Calculated properties

At the r2SCAN molecular dynamics level, the recoil ejection of Mo from the surface of (110) surface of molybdenum, initially bare, with 1.2 nitrogen atoms added per square nanometer (out-of-plane outward kick to Mo, recoil energy 9.643 eV, surface bonds 10 Mo-Mo and 1 Mo-N, 1.10 Å below the highest atom, 0.84 nm² cell, T 0 K, one MD run) shows a magnetic moment from the spin density inside the Mo's atomic spheres at a simulation time of 13.41 fs of 0.00 μB, a magnetic moment from the spin density inside the Mo's atomic spheres at a simulation time of 24.42 fs of 2.15 μB, a magnetic moment from the spin density inside the Mo's atomic spheres at a simulation time of 38.48 fs of 3.13 μB, a magnetic moment from the spin density inside the Mo's atomic spheres at a simulation time of 51.09 fs of 3.52 μB, a magnetic moment from the spin density inside the Mo's atomic spheres at a simulation time of 67.62 fs of 3.80 μB and a magnetic moment from the spin density inside the Mo's atomic spheres at a simulation time of 87.27 fs of 4.00 μB.